DFT results

When lanthanum copper gallium oxide (La15Cu16GaO48) (No. 8) is calculated with r2SCAN+U, the bulk modulus is 160 GPa.

When Na8GdGa6Ge5O24(CH4)(BH4) (No. 3) is calculated with DFT-r2SCAN, the bulk modulus is 33 GPa.

When the Sm-Mg-Pt compound Sm23Mg4Pt7 (No. 186) is calculated with DFT-r2SCAN, the bulk modulus is 55 GPa.

When Ti2CBi2 (R-3m) is calculated with DFT-r2SCAN, the bulk modulus is 49 GPa.

We ran DFT-r2SCAN on Li2SrRuSi (P4/nmm) and found that its bulk modulus is 35 GPa.

We ran DFT-r2SCAN on Y3PON4 (No. 140) and found that its bulk modulus is 186 GPa.

When KSiTe2 (No. 42) is calculated with DFT-r2SCAN, the bulk modulus is 11 GPa.

When calcium niobium oxide (CaNbO3) (No. 2) is calculated with DFT-r2SCAN, the bulk modulus is 139 GPa.

We ran DFT-PBEsol on hafnium lead tin boride (Hf5PbSnB8) (No. 156) and found that its bulk modulus is 150 GPa.

We ran DFT-r2SCAN on hafnium chromium carbide (Hf2Cr2C3) (No. 12) and found that its bulk modulus is 194 GPa.

We ran r2SCAN+rVV10 on potassium sodium magnesium fluoride (KNa2Mg2F7) (No. 139) and found that its bulk modulus is 70 GPa.

When the Ca-Y-Pt compound CaY4Pt3 (No. 140) is calculated with DFT-r2SCAN, the bulk modulus is 79 GPa.

When CsDySeS (No. 160) is calculated with r2SCAN+rVV10, the bulk modulus is 45 GPa.

We ran DFT-r2SCAN on scandium titanium nitride (ScTi8N9) (No. 139) and found that its bulk modulus is 285 GPa.

We ran DFT-r2SCAN on RbKHf4Sb4ON (P4/mmm) and found that its bulk modulus is 41 GPa.

We ran DFT-r2SCAN on cesium rhodium platinum germanide (CsRhPtGe2) (No. 119) and found that its bulk modulus is 44 GPa.